Simulation summary

At the TM level, AlB4Sb5 in R3m shows an E_f of 0.39 eV atom⁻¹.
According to SevenNet-0 (machine-learned potential), Sr3Ga2S6 in I4/mmm has an E_f of -1.39 eV atom⁻¹.
At the DFT-HSE06 level, CaCu2Zn2 in I4/mmm shows an E_f of -0.14 eV atom⁻¹.
According to rev-vdW-DF2, Ag2ZnSiS2Se2 in Fmm2 (remark: doubtful: it includes the strain energy of another functional's geometry) has an E_f of -0.42 eV atom⁻¹.
At the PBEsol+D3(BJ) level, Al4PN2Sb in P-4m2 shows an E_f of -0.57 eV atom⁻¹.
According to r²SCAN+D3(BJ), LiMgHgP in F-43m (remark: doubtful: it includes the strain energy of another functional's geometry) has an E_f of -0.37 eV atom⁻¹.
According to DFT-PBEsol, In3AlGa3SbAs6 in Cm has an E_f of -0.23 eV atom⁻¹.
According to MACE-MPA-0+D3(BJ) (machine-learned potential), Fe2P-type BaCl2 has an E_f of -2.82 eV atom⁻¹. In experiments on BaCl2 (Pnma), the formation enthalpy is -860.1 kJ/mol (298.15 K).
At the DFT (LDA) level, Y3RuZn2 in P4/mmm (remark: doubtful: it includes the strain energy of another functional's geometry) shows an E_f of -0.36 eV atom⁻¹.
At the DFT-r2SCAN level, InGa5P6 in P-4m2 shows an E_f of -0.49 eV atom⁻¹.
According to DFT-PBEsol, LaY2NO2 in P-3m1 has an E_f of -2.66 eV atom⁻¹.
At the DFT-r2SCAN level, ordered Sn1.5Ge1.5C in R3m shows an E_f of 0.46 eV atom⁻¹.